1. CoNiCu₂ in Pmm2, +1% [001] uniaxial strain: LDA theoretical E_gap 0.00 eV
2. SnGe2SiO8 in P2/m, +1% biaxial strain in the (001) plane, other dimensions held: r²SCAN theoretical E_gap 2.20 eV
3. cubic perovskite PbTiO₃, input space group Pmmm, No. 47: GGA-PBEsol theoretical E_gap 1.56 eV
4. TaVMoO₈ in Cm, uniaxial strain ∥ [001]: +2%, transverse dimensions constant: r²SCAN+rVV10 theoretical E_gap 1.41 eV
5. Pb₂O₃ in P2₁/c: GGA-PBEsol theoretical E_gap 1.01 eV
6. ScIn2YN4 in P3m1, -3% biaxial strain in the (11-20) plane: HSE theoretical E_gap 1.71 eV
7. Cs₅LiS₆ in Amm2: HSE06@PBE theoretical E_gap 2.50 eV
8. In2CrF4 in I4/mmm: HSE theoretical E_gap 0.00 eV
9. Sb2AlGaN4 in Pm: HSE06@PBE theoretical E_gap 1.05 eV
10. Ag3Cu3Sn2 in Pmm2, at 10 GPa: AM05 theoretical E_gap 0.00 eV
11. TaNbO₅ in P2/m: GLLB-SC (remark: doubtful: the cells may differ in a second way, such as a distortion that only some of them made, so their differences needn't come from the stated change) theoretical E_gap 4.06 eV
12. ordered Mg₀.₆₂₅Hg₀.₃₇₅S₀.₅Se₀.₅ in R3m, -3% equibiaxial strain in (0001): GGA-PBE theoretical E_gap 0.00 eV
13. Sn₃S₄Se₂, 2D sheet, uniaxial strain of +1.5% in the sheet plane, transverse to the shortest primitive vector, no Poisson relaxation: PBE+D3(BJ) theoretical E_gap 0.94 eV
14. ScInBi₂O₆ in R3: r²SCAN0 theoretical E_gap 5.13 eV
15. HfB in Fm3̄m, in the unit cell of HfC: LDA theoretical E_gap 0.00 eV; vs lab value: unstrained HfB (cubic, Fm-3m): band gap = 0 eV (a metal, no gap)
16. ordered ScGa₀.₅Al₀.₅O₃ in R3: GW (G0W0@PBE) theoretical E_gap 6.72 eV
17. Li₃SbS₄ in P4̄3m: PBEsol+D3(BJ) theoretical E_gap 2.21 eV
18. Pb2RuTaO6 in Fm-3m, at 4 GPa: GGA-PBE theoretical E_gap 0.00 eV
19. AgPd₂AuGe₂ in P3m1: LDA theoretical E_gap 0.00 eV
20. Sr₃Zr₂TiO₉ in Cmmm, +0.75% shear deformation between [010] and [100]: PBE0+D3(BJ)-ATM (remark: doubtful: the cell may not be fully relaxed) theoretical E_gap 4.88 eV
21. ordered W₀.₂₅Mo₀.₇₅S₂ in Cm, +0.5% [001] uniaxial strain: HSE03 theoretical E_gap 1.16 eV
22. FeCoPdCu in Pmmm, +1.5% biaxial strain in the (001) plane: GGA-PBEsol theoretical E_gap 0.00 eV
23. ScGaBi₂O₆ in R3: SCAN theoretical E_gap 3.29 eV
24. YTaO4 in P-4m2, at 2.5 GPa: GGA-PBE theoretical E_gap 2.30 eV; vs lab value: YTaO4 (phase not stated) at ambient pressure: optical gap = 5.0 eV (luminescence excitation spectrum)